{"formula": "unsupported ultrathin film of alpha-phase Al₂O₃ (corundum, R3̄c) consisting of 12 cation layers parallel to (101̄0)", "case": "top and bottom surfaces each with 9 H₂O added per 62 Å², Miller indices of the 4.8 × 4.8 × 13.0 Å cell", "xc": "r2SCAN+rVV10", "remark": "not checked against measurements", "energy relative to the bulk α (corundum, R-3c) phase and free H2O at 0 K [meV per cation]": -137.3}